Simulation summary

[PET-OMAD-S (machine-learned potential)] Ge2Si3 (C2/m), P substituting for Si (next to 4 Ge), 1 in 18: ΔE_sub = 0.42 eV
[AM05] ScNbSi (Fmmm) (remark: doubtful: it includes the strain energy of another functional's geometry): formation energy from the elements = -0.68 eV atom⁻¹
[r²SCAN] Ga₂AlPSb₂ (P3m1), neutral antimony vacancy defect (next to 3 Al and 1 Ga), vs. pure elements, 24 atoms/cell: E_form = 3.16 eV
[GGA-PBEsol] AgTaS3 (Pnma), (001) surface, 12.3 Å film: electron affinity = 5.30 eV